Simulation summary

Crystal  Symmetry  Case  Theory  Result  measured
VMnO4  Cmcm  temperature: 300  Boltzmann equation in r²SCAN  mean relative phonon linewidth at 300 K (BTE, r2SCAN) 2.68 %; relative coherence contribution to the lattice thermal conductivity at 300 K (BTE, r2SCAN) 6.06 %  -
Ga2HgSe3  C2/m  -  DD-r²SCANH with spin-orbit coupling  lowest direct band-to-band transition energy minus band gap in DD-r2SCANH 0.26 eV  -
Hf4ZrC4  P-1  -  r2SCAN meta-GGA  spectral width of the hyperbolic region 0.00 eV; C*_ab 1; CIE L* 71.5; CIE a* -1; CIELAB yellow-blue coordinate b* 1; lowest principal plasma energy 2.24 eV  -
Th7Ir3  P63mc  -  r2SCAN meta-GGA  magnetic moment 0.00 μB/atom  -
V2Zn4O9  P2_1  -  r²SCAN, of the electrons alone, at long wavelengths  birefringence Δn 0.048; refraction index 2.066  -
chalcopyrite MgSiAs2  -  -  r²SCAN+rVV10  formation energy from the elements -0.41 eV atom⁻¹  -
pseudowollastonite-type BaGeO3  -  -  HSE06 hybrid DFT  average volume per atom 18.3 Å^3/atom  -
Mo2TaB2  P4/mbm  (100)-oriented surface  r2SCAN meta-GGA  specific surface energy 3.06 J m⁻²  -
SnCa3Se4  P4/mmm  -  AMSET without the carriers' screening of phonons (r²SCAN's bands fitted to HSE06's, with spin-orbit coupling)  relative contribution of polar optical phonons to hole scattering in the pure crystal at 600 K 98 %; AMSET peak σS² along the most favorable axis divided by σS² along the least favorable axis at equal p-type doping and 600 K 1000; peak thermoelectric power factor (PF) for holes along the most favorable axis calculated with AMSET at 600 K 13.1 μW/(cm K²); hole conductivity σ_p from AMSET (10¹⁹ holes/cm³, 600 K) 117 S/cm; AMSET carrier mobility at a p-type doping level of 10¹⁹ cm⁻³ and T = 600 K 73 cm² V⁻¹ s⁻¹  -
CrBa3O6  Cmc2_1  -  Boltzmann equation in r²SCAN+U  mean fractional linewidth ⟨Γ/ω⟩ at T = 600 K from the r2SCAN+U phonon Boltzmann equation 38.21 %  -
Ag2SrGeSe4  I222  -  Boltzmann equation in r²SCAN  mean relative phonon linewidth at 300 K (BTE, r2SCAN) 8.97 %  -
zincblende GaN  F-43m  -  HSE06 hybrid DFT  calculated E_g^dir 3.00 eV  band gap = 3.28 eV (zinc blende, direct)